DFT results

Crystal; Space group; Theory; Energy above hull [meV/atom]; Cohesive energy [eV/atom]; Density [g/cm³]; Formation energy with spin-orbit coupling [eV/atom]
Cs2LaPuO6; Fm-3m; r²SCAN; 0.0; 5.22; 6.93; -2.726